First-principles data

Task: estimate the DFT (r2SCAN) result for a Zn atom (bonded to 4 O; 3.42 Å from the defect) at an O vacancy holding one H (charge +1; as H on metal; the missing O was bonded to 2 In, 1 Ga and 1 Zn; nearest metals Ga at 2.0 Å, In at 2.3 Å, Zn at 2.3 Å, In at 2.4 Å and Zn at 3.3 Å) in amorphous InGaZnO4 (remark: not checked against measurements; a learned potential made the glass; without the cell's charged background, about 0.2 eV higher per unit of positive charge; with the core hole its sign may differ).
Answer: Zn 1s binding energy shift in the initial-state approximation, relative to the Zn mean in the pristine film 0.10 eV and defect-induced initial-state shift in the Zn 1s binding energy of the same atom 0.03 eV